Calculated properties

According to r2SCAN+rVV10, from the optical spectrum, LiPdSn (#129) (wavelength: 633, thickness: 10) has a free-carrier plasma frequency ω<sub>p</sub> of 5.47 eV.
According to r2SCAN+rVV10, from the optical spectrum, TaVC (#10) has a free-carrier plasma frequency ω<sub>p</sub> of 3.43 eV.
At the r2SCAN+rVV10, from the optical spectrum level, Ca<sub>6</sub>Zn<sub>2</sub>In (#71) shows a free-carrier plasma frequency ω<sub>p</sub> of 2.45 eV.
At the r2SCAN, from the optical spectrum level, LaIr<sub>3</sub> (#166) shows a free-carrier plasma frequency ω<sub>p</sub> of 2.93 eV.
At the r2SCAN, from the optical spectrum level, Zr3O2 (R-3c) shows a free-carrier plasma frequency ω<sub>p</sub> of 1.63 eV.
At the r2SCAN+rVV10, from the optical spectrum level, La4Te3S (R-3m) shows a free-carrier plasma frequency ω<sub>p</sub> of 2.85 eV.
At the r2SCAN, from the optical spectrum level, YPd<sub>5</sub>Hg<sub>2</sub> (#139) shows a free-carrier plasma frequency ω<sub>p</sub> of 3.60 eV.
According to r2SCAN, from the optical spectrum, Pd<sub>3</sub>Te<sub>2</sub> (#63) has a free-carrier plasma frequency ω<sub>p</sub> of 4.85 eV.
According to r2SCAN, from the optical spectrum, Pt<sub>2</sub>Cu<sub>3</sub> (#166) has a free-carrier plasma frequency ω<sub>p</sub> of 7.02 eV.
According to r2SCAN, from the optical spectrum, SrCa2Zn4 (Immm) has a free-carrier plasma frequency ω<sub>p</sub> of 4.71 eV.
According to r2SCAN, from the optical spectrum, PtGaGe (#216) has a free-carrier plasma frequency ω<sub>p</sub> of 6.96 eV.
At the r2SCAN, from the optical spectrum level, ZrCu<sub>2</sub>Si<sub>2</sub> (#139) shows a free-carrier plasma frequency ω<sub>p</sub> of 3.10 eV.
At the r2SCAN, from the optical spectrum level, Tm<sub>6</sub>Ni<sub>2</sub>Ga (#71) shows a free-carrier plasma frequency ω<sub>p</sub> of 1.81 eV.
According to r2SCAN, from the optical spectrum, barium thulium copper oxide (Ba₂TmCu₃O₇) (Pmmm) has a free-carrier plasma frequency ω<sub>p</sub> of 2.23 eV.
According to r2SCAN, from the optical spectrum, HfTa<sub>3</sub>C<sub>2</sub> (#164) has a free-carrier plasma frequency ω<sub>p</sub> of 3.05 eV.
According to r2SCAN, from the optical spectrum, Pd<sub>5</sub>SnTe<sub>2</sub> (#139) has a free-carrier plasma frequency ω<sub>p</sub> of 3.24 eV.
At the r2SCAN, from the optical spectrum level, BaNi2Cu3 (Cmcm) shows a free-carrier plasma frequency ω<sub>p</sub> of 2.73 eV.
At the r2SCAN, from the optical spectrum level, NpBi<sub>3</sub> (#139) shows a free-carrier plasma frequency ω<sub>p</sub> of 5.27 eV.
According to r2SCAN, from the optical spectrum, Ba5Pd2Au5 (C2/m) has a free-carrier plasma frequency ω<sub>p</sub> of 2.54 eV.
According to r2SCAN, from the optical spectrum, Ca3Mg2In (P-3m1) has a free-carrier plasma frequency ω<sub>p</sub> of 3.90 eV.
At the r2SCAN, from the optical spectrum level, HfCu (#63) shows a free-carrier plasma frequency ω<sub>p</sub> of 3.88 eV.
At the r2SCAN, from the optical spectrum level, PtInGe (#129) shows a free-carrier plasma frequency ω<sub>p</sub> of 6.00 eV.
At the r2SCAN, from the optical spectrum level, Co<sub>2</sub>Si (#62) shows a free-carrier plasma frequency ω<sub>p</sub> of 3.05 eV.
According to r2SCAN+rVV10, from the optical spectrum, Zr7N8 (C2/m) has a free-carrier plasma frequency ω<sub>p</sub> of 4.70 eV.
According to r2SCAN, from the optical spectrum, Zr2GeAs3 (P-4m2) has a free-carrier plasma frequency ω<sub>p</sub> of 3.96 eV.
According to r2SCAN+rVV10, from the optical spectrum, ZrCu<sub>3</sub>Si<sub>2</sub> (#12) has a free-carrier plasma frequency ω<sub>p</sub> of 4.02 eV.
At the r2SCAN+rVV10, from the optical spectrum level, NiGeSb (Pbca) shows a free-carrier plasma frequency ω<sub>p</sub> of 2.18 eV.
According to r2SCAN, from the optical spectrum, Ga<sub>3</sub>Ge (#225) has a free-carrier plasma frequency ω<sub>p</sub> of 12.23 eV.
At the r2SCAN, from the optical spectrum level, La<sub>5</sub>IrSe<sub>4</sub> (#139) shows a free-carrier plasma frequency ω<sub>p</sub> of 3.13 eV.
At the r2SCAN, from the optical spectrum level, La<sub>3</sub>Zn<sub>3</sub>Ga<sub>2</sub> (#63) shows a free-carrier plasma frequency ω<sub>p</sub> of 2.35 eV.
At the PBEsol, from the optical spectrum level, Cs6SiS4 (P63mc) (wavelength: 633, thickness: 10) shows a free-carrier plasma frequency ω<sub>p</sub> of 1.16 eV.
According to PBEsol, from the optical spectrum, Ho5Tl2Sb2 (Cmce) (wavelength: 633, thickness: 10) has a free-carrier plasma frequency ω<sub>p</sub> of 1.67 eV.